compound	space group	lab value	theory	remark	formation energy [eV per atom]
rhombohedral Al3 As3 Ga4 Sb4	R3m, No. 160	-	DFT-LDA	doubtful: it includes the strain energy of another functional's geometry	-0.21
Ti5Fe4Ni	P4/mmm	-	GGA-PBEsol	-	-0.44
rhombohedral As2 Cs5 Cu1	R-3m, No. 166	-	r²SCAN	-	-0.44
monoclinic Li2 Pb1 Sn3 Te6	C2/m, No. 12	-	SCAN	doubtful: it includes the strain energy of another functional's geometry	-0.42
cubic Co2Si (dicobalt silicide)	Fm-3m, No. 225	Co2Si (Co2Si type, orthorhombic, Pnma): formation enthalpy -27.6 kcal/mol	RPA@PBEsol	doubtful: it includes the strain energy of another functional's geometry	-0.01
orthorhombic S1 Se2 Te1 Zn4	C222, No. 21	-	GGA-PBEsol	-	-0.62
rhombohedral Hg3 Mg2 S2 Te3	R3m, No. 160	-	MACE-MPA-0 (machine-learned potential)	-	-0.48
orthorhombic Mg1 S4 Ta2	Pnnm, No. 58	-	HSE	-	-1.35